Calculated properties

Compound & Space group & System & Theory & Remark & Lowest q = 0 optical phonon frequency ν$_{opt}$ (minus sign if imaginary) [cm^-1] \\
\hline
Ni$_9$Al$_2$Ge & P4/mmm & - & PBEsol & - & 111.5 \\
CuAu-type NaBi & - & at 0.5 GPa & CHGNet 0.3.0 (machine-learned potential) & - & 72.93 \\
WZ InAs & - & - & GFN1-xTB (tight binding) & - & 14.99 \\
CdI2-type PtSe$_2$ & - & -2% uniaxial strain along [1-100] & optB88-vdW & doubtful: it relaxed to a cell whose proportions differ from the given one's by over 8% & 160.2 \\
LiCaBi & F$\bar{4}$3m & - & r2SCAN & - & 167.4 \\
Hf$_6$C$_5$ & C2/m & - & PET-OMAD-S (machine-learned potential) & - & 134.3 \\
tetragonal BaTiO3 & P4mm & at 8 GPa & optB88-vdW & - & -116.2 \\
MgZnTi$_2$O$_6$ & Cm & - & rigid-ion Morse (force field) & doubtful: it relaxed to a cell whose proportions differ from the given one's by over 8% & 113.9 \\